{"compound": "cubic MgPt4Sn", "space_group": "F-43m", "method": "GGA-PBE", "density of states within about 0.2 eV of the Fermi level [states/eV per atom]": 0.700}
{"compound": "monoclinic NbMoS3", "space_group": "P2_1/m", "system": "sheared by +1.5% between the [001] and [010] axes", "method": "GFN1-xTB (tight binding)", "density of states within about 0.2 eV of the Fermi level [states/eV per atom]": 0.409, "energy relative to the unstrained cell [meV/atom]": 0.467, "shear stress [GPa]": 0.589}
{"compound": "VPtS2Se2", "system": "freestanding sheet", "method": "GGA-PBEsol", "density of states within about 0.2 eV of the Fermi level [states/eV per atom]": 0.383, "spin polarisation near the Fermi level [%]": 67.80, "largest spin moment on one atom [μB]": 1.190}
{"compound": "orthorhombic Ag5CuSn2", "space_group": "Pmm2", "system": "uniaxially strained by -2.4% along [100]", "method": "GGA-PBE", "density of states within about 0.2 eV of the Fermi level [states/eV per atom]": 0.291, "energy relative to the unstrained cell [meV/atom]": 2.223, "uniaxial stress, positive in tension [GPa]": -1.594}
{"compound": "tetragonal Pb2Pd", "space_group": "I4/mmm", "method": "GGA-PBEsol", "density of states within about 0.2 eV of the Fermi level [states/eV per atom]": 0.596, "mean Fermi velocity [10⁵ m/s]": 7.528}
{"compound": "Au4CoIn2Sn", "space_group": "Pmm2", "method": "LDA", "density of states within about 0.2 eV of the Fermi level [states/eV per atom]": 0.838, "spin polarisation near the Fermi level [%]": -60.62, "largest spin moment on one atom [μB]": 1.674}
{"compound": "monoclinic PtPdNi2Ge4", "space_group": "Pm", "system": "+2.4% (001) biaxial strain, out-of-plane dimension fixed", "method": "GGA-PBEsol", "density of states within about 0.2 eV of the Fermi level [states/eV per atom]": 0.282, "energy relative to the unstrained cell [meV/atom]": 16.75, "mean in-plane stress, positive in tension [GPa]": 7.417}
{"compound": "monoclinic ordered Sn0.5Si0.125Ge0.375", "space_group": "Cm", "system": "+3% (001) biaxial strain, out-of-plane dimension fixed", "method": "GGA-PBEsol", "density of states within about 0.2 eV of the Fermi level [states/eV per atom]": 0.124, "energy relative to the unstrained cell [meV/atom]": 17.72, "mean in-plane stress, positive in tension [GPa]": 3.296}
{"compound": "PdPtGeSi", "space_group": "Pmn21", "system": "on the lattice of PdNiGeSi", "method": "GGA-PBE", "density of states within about 0.2 eV of the Fermi level [states/eV per atom]": 0.238}
{"compound": "orthorhombic NiCu3", "space_group": "Cmmm", "system": "external pressure of 3 GPa", "method": "AM05", "density of states within about 0.2 eV of the Fermi level [states/eV per atom]": 0.496, "mean Fermi velocity [10⁵ m/s]": 5.557}
{"compound": "trigonal MnFe2Ni", "space_group": "P3m1", "method": "SCAN", "density of states within about 0.2 eV of the Fermi level [states/eV per atom]": 0.926, "mean Fermi velocity [10⁵ m/s]": 2.747, "spin polarisation near the Fermi level [%]": -54.70, "largest spin moment on one atom [μB]": 3.040}
{"compound": "Ru4SiPb", "space_group": "P-6m2", "method": "GGA-PBE", "density of states within about 0.2 eV of the Fermi level [states/eV per atom]": 1.390, "spin polarisation near the Fermi level [%]": -30.23, "largest spin moment on one atom [μB]": 0.620}
{"compound": "hexagonal NaGaSeTe", "space_group": "P-6m2", "system": "fixed InGaSeTe cell", "method": "PBE+D3(BJ)", "density of states within about 0.2 eV of the Fermi level [states/eV per atom]": 0.794}
{"compound": "trigonal MnPtNi", "space_group": "P3m1", "method": "GGA-PBEsol", "remark": "not the ground state; doubtful", "density of states within about 0.2 eV of the Fermi level [states/eV per atom]": 1.194}
{"compound": "cubic KCaWNbO6", "space_group": "F-43m", "system": "external pressure of 7.5 GPa", "method": "GGA-PBEsol", "density of states within about 0.2 eV of the Fermi level [states/eV per atom]": 0.224}
{"compound": "Cd", "space_group": "I4/mmm", "method": "r²SCAN", "density of states within about 0.2 eV of the Fermi level [states/eV per atom]": 0.299, "mean Fermi velocity [10⁵ m/s]": 14.44, "shear modulus (Hill average) [GPa]": 11.55, "Young's modulus (Hill average) [GPa]": 32.28, "elastic constant C11 [GPa]": 50.26, "elastic constant C12 [GPa]": 48.40, "experiment": "Cd (P63/mmc): shear modulus 24.1 GPa; Cd (hcp, P63/mmc): Young's modulus 55 GPa (average)"}